We ran r2SCAN+rVV10 on the reaction Hf(MeCp)2Me2 → C14H19Hf* + H* (by C-H scission; Hf(MeCp)2Me2 = dimethylbis(methylcyclopentadienyl)hafnium) at a full inhibitor layer of butanethiol (bound by BuSH → C4H9S* + ½ H2; 6.1 per nm²), less one molecule per cell, on clean W(110) (1.48 nm² surface unit cell) (remark: not checked against measurements; a product has no bond to the surface, and might desorb; the reference layer relaxed to a lower form) and found that its reaction energy with the products still adsorbed, referenced to the separated reactants is 0.49 eV.
We ran HSE06-D3(BJ)//r2SCAN+rVV10 on the reaction O-H* + MoO2Cl2 → O-MoOCl2(OH)* on Si0.5Ge0.5(100) surface with each dimer's Si bearing OH and its Ge bearing H, on alternate sides of the dimer row (1.22 nm² surface unit cell) (remark: r2SCAN+rVV10 missed its lab check on barriers; its electronic state is in doubt; one random arrangement of the alloy) and found that its ΔE‡ relative to the separated reactants is 0.16 eV.
We ran transition-state theory on optB88-vdW//r2SCAN+rVV10 on trichloro(cyclopentadienyl)hafnium adsorbed on a full inhibitor layer of acetylacetone (enol) (bound by Hacac + OH* → C5H7O2* + H2O; 3.3 per nm²) on amorphous HfO2 surface bearing 6.7 OH groups per nm² (1.19 nm² surface unit cell) (remark: not checked against measurements; one patch of a glass that a learned potential made; with estimated vibrations) and found that its log10[k_des,mol (s⁻¹)] at 150 °C is 9.8, its log10[k_des,mol (s⁻¹)] at 250 °C is 11.4 and its log10[k_des,mol (s⁻¹)] at 350 °C is 12.4.
When a full inhibitor layer of benzaldehyde (bound by benzaldehyde → benzaldehyde*) on TiN (100), bare (1.78 nm² slab cell, inhibitor loading 2.2 molecules/nm²) is calculated with r2SCAN+rVV10 (remark: some of the full layer's molecules are radicals), the ⟨d(O–Ti)⟩ for bonds to the surface is 1.96 Å, the ⟨d(C–Ti)⟩ for bonds to the surface is 2.56 Å, the average total Bader charge of the largest chemisorbed fragment of a molecule is -0.87 e and the inhibitor-induced change in the dipole moment of the cell, relative to the uninhibited surface, positive if its positive end points away from the surface is -0.94 e Å.
We ran optB88-vdW//r2SCAN+rVV10 on tricarbonyl(trimethylenemethane)ruthenium adsorbed on a full inhibitor layer of 1,3-diisopropylimidazol-2-ylidene (bound by IiPr → IiPr*; 1.3 per nm²) on clean Cu(111) (1.48 nm² surface unit cell) (remark: not checked against measurements) and found that its molecular adsorption energy (negative if bound) is -0.64 eV.
We ran rev-vdW-DF2//r2SCAN+rVV10 on the reaction O-H* + MoO2Cl2 → O-MoO2Cl* + HCl at a full inhibitor layer of trimethoxy(phenyl)silane (bound by SiPh(OMe)3 + H* → SiC8H11O2* + CH4O; 1.8 per nm²), less one molecule per cell, on amorphous Al2O3 surface bearing 7.2 OH groups per nm² (1.11 nm² surface unit cell) (remark: not checked against measurements; one patch of a glass that a learned potential made; the slab has a lower form) and found that its reaction energy with the products still adsorbed, referenced to the separated reactants is -0.92 eV and its net reaction energy with reactants and products at infinite separation is -0.63 eV.
When the reaction Ru(PhEt)(Et-chd) → Ru(PhEt)* + Et-chd (Ru(PhEt)(Et-chd) = (1-ethyl-1,4-cyclohexadiene)(ethylbenzene)ruthenium) at a full inhibitor layer of trimethoxy(propyl)silane (bound by Si(nPr)(OMe)3 + H* → SiC5H13O2* + CH4O; 2.8 per nm²) on amorphous SiO2 with 4.1 OH per nm² (1.45 nm² cell, gas at 10 Pa) is calculated with transition-state theory on HSE06-D3(BJ)//r2SCAN+rVV10 (remark: not checked against measurements; from a constrained structure, not a true saddle; one patch of a glass that a learned potential made; the slab has a lower form; with estimated vibrations), the log10 of the rate constant from the adsorbed state in s⁻¹ at 250 °C is -45.8.
We ran transition-state theory on optB88-vdW//r2SCAN+rVV10 on the reaction [C4H9S]* + Ru(EtCp)2 → EtCp* + [C4H9S]Ru(EtCp) (Ru(EtCp)2 = bis(ethylcyclopentadienyl)ruthenium) at a full inhibitor layer of butanethiol (bound by BuSH → C4H9S* + ½ H2; 5.7 per nm²) on Ru(0001) with a (2×2) overlayer of 0.25 ML O in hcp hollow sites (supercell area 1.76 nm², p_gas = 10 Pa) (remark: not checked against measurements; a surface atom is drawn up, over an unknown barrier; from a constrained structure, not a true saddle; with estimated vibrations) and found that its log10 of the rate constant from the adsorbed state in s⁻¹ at 250 °C is -57.7.
We ran r2SCAN+rVV10 on MoO2Cl2 adsorbed on a full inhibitor layer of acetic acid (bound by AcOH → C2H3O2* + ½ H2; 5.2 per nm²), less one molecule per cell, on bare TaN(100) (cubic, distorted) (1.54 nm² surface unit cell) (remark: not checked against measurements; its electronic state is in doubt; the ideal slab's distortion is peculiar to this cell) and found that its molecular adsorption energy (negative if bound) is -4.27 eV.
When the reaction [C9H21NO3Si]H* + Hf(NMe2)4 → [C9H21NO3Si]Hf(NMe2)3* + HNMe2 (Hf(NMe2)4 = tetrakis(dimethylamido)hafnium) at a full inhibitor layer of (3-aminopropyl)triethoxysilane (bound by APTES → SiC9H22NO3* + H*; 1.7 per nm²) on amorphous Si3N4 with 4.3 NH2 and 4.3 NH per nm² (1.16 nm² cell) is calculated with HSE06-D3(BJ)//r2SCAN+rVV10 (remark: not checked against measurements; its edge-sharing tetrahedra may be unusually reactive; one patch of a glass that a learned potential made; the reference layer relaxed to a lower form; the slab has a lower form), the reaction energy with the products still adsorbed, referenced to the separated reactants is -0.49 eV.
When the reaction O-H* + MoCl5 → O-MoCl4* + HCl at a full inhibitor layer of trimethoxy(propyl)silane (bound by Si(nPr)(OMe)3 + H* → SiC5H13O2* + CH4O; 2.0 per nm²) on amorphous WO3 with 4.1 OH/nm² (model of the native oxide on W) (1.46 nm² surface unit cell) is calculated with r2SCAN+rVV10 (remark: not checked against measurements; a surface atom is drawn up, over an unknown barrier; one patch of a glass that a learned potential made), the reaction energy with the products still adsorbed, referenced to the separated reactants is -0.45 eV and the net reaction energy with reactants and products at infinite separation is 0.23 eV.
We ran transition-state theory on optB88-vdW//r2SCAN+rVV10 on the reaction [C2H5O]* + HfCl4 → Cl* + [C2H5O]HfCl3 at a full inhibitor layer of ethanol (bound by EtOH + OH* → C2H5O* + H2O; 5.6 per nm²), less one molecule per cell, on Cu2O(100) with 5.6×10¹⁴ cm⁻² bridging OH (copper native oxide model) (supercell area 1.43 nm², p_gas = 10 Pa) (remark: not checked against measurements; from a constrained structure, not a true saddle; the top may be a constrained point on the way into the layer; with estimated vibrations) and found that its log10 of the rate constant from the adsorbed state in s⁻¹ at 250 °C is 4.5.
We ran transition-state theory on r2SCAN+rVV10 on the reaction [C4H12NSi]* + Ru(EtCp)2 → EtCp* + [C4H12NSi]Ru(EtCp)* (Ru(EtCp)2 = bis(ethylcyclopentadienyl)ruthenium) at a full inhibitor layer of bis(dimethylamino)dimethylsilane (bound by SiMe2(NMe2)2 + H* → SiC4H12N* + C2H7N; 1.9 per nm²), less one molecule per cell, on amorphous RuO2 film on Ru(0001) bearing 3.8 OH/nm² (model of the native oxide on Ru) (supercell area 1.57 nm², p_gas = 10 Pa) (remark: not checked against measurements; a structure isn't fully relaxed; from a constrained structure, not a true saddle; its electronic state is in doubt; one patch of a glass that a learned potential made; with estimated vibrations) and found that its base-10 logarithm of the Arrhenius A factor for reaction from the adsorbed precursor state in s⁻¹ at 250 °C is 13.5 and its log10 of the rate constant from the adsorbed state in s⁻¹ at 250 °C is -34.8.